When monoclinic Fe3Ir (space group P2/m, No. 10) is calculated with DFT (r2SCAN), the states at Fermi level with spin-orbit coupling is 0.37 per eV per atom and the cohesive energy with spin-orbit coupling is 5.16 eV/atom. We ran DFT (r2SCAN) on UIr2Zn20 (space group Fd-3m) and found that its states at Fermi level with spin-orbit coupling is 0.26 per eV per atom. We ran DFT (r2SCAN) on monoclinic NiRh4Ir2Pt2 (space group C2/m, No. 12) and found that its states at Fermi level with spin-orbit coupling is 1.16 per eV per atom and its cohesive energy with spin-orbit coupling is 5.42 eV/atom. We ran DFT (r2SCAN) on Mg2Ir12P7 (space group P-6) and found that its states at Fermi level with spin-orbit coupling is 0.42 per eV per atom and its cohesive energy with spin-orbit coupling is 5.41 eV/atom. We ran DFT (r2SCAN) on tetragonal Sc4IrZn3 (space group P4/mmm, No. 123) and found that its states at Fermi level with spin-orbit coupling is 0.66 per eV per atom and its cohesive energy with spin-orbit coupling is 3.94 eV/atom. We ran DFT (r2SCAN) on Sr3AlSn2 (space group Pnma) and found that its states at Fermi level with spin-orbit coupling is 0.18 per eV per atom. We ran DFT (r2SCAN) on orthorhombic MgHf3Zn4 (space group Pmmm, No. 47) and found that its states at Fermi level with spin-orbit coupling is 0.51 per eV per atom and its cohesive energy with spin-orbit coupling is 3.40 eV/atom. When monoclinic Fe3PtAs4 (space group Pm, No. 6) is calculated with DFT (r2SCAN), the states at Fermi level with spin-orbit coupling is 0.44 per eV per atom. When hexagonal Y3Mg3IrPd2 (space group P-62m, No. 189) is calculated with DFT (r2SCAN), the states at Fermi level with spin-orbit coupling is 0.60 per eV per atom. We ran DFT (r2SCAN) on hexagonal Zr6CuSn2 (space group P-62m, No. 189) and found that its states at Fermi level with spin-orbit coupling is 0.86 per eV per atom. We ran DFT (r2SCAN) on tetragonal Pt2NiIn (space group P4/mmm, No. 123) and found that its states at Fermi level with spin-orbit coupling is 0.56 per eV per atom. When orthorhombic Ba2RhPtSn4 (space group Amm2, No. 38) is calculated with DFT (r2SCAN), the states at Fermi level with spin-orbit coupling is 0.42 per eV per atom.